First-principles data

Calculations on gaseous Si(OH)(OtBu)3⁺ (doublet, cation of: tris(tert-butoxy)(hydroxy)silane) with ωB97X-D3(BJ) yield a lowest Hirshfeld spin population on one tert-butoxo ligand of 0.01 and a highest Hirshfeld spin population on one tert-butoxo ligand of 0.94.